Computed values

formula; case; functional; min. Hf bond length (most stable DW site) [Å]; Bader charge on Hf at the lowest-energy domain-wall site [e]; minimum Hf bond length in the lower-energy domain [Å]; q_Bader(Hf) in the preferred domain [e]
Hf_Al substitutional defect at the 180° DW on (21-30) in wz-AlN; IDB* wall with kinks 2½ cells apart that move as it steps, under -2% biaxial strain transverse to the polar axis, one defect of charge +1 per 81 Å² of wall; r2SCAN+rVV10; 1.98; 2.33; 2.00; 2.32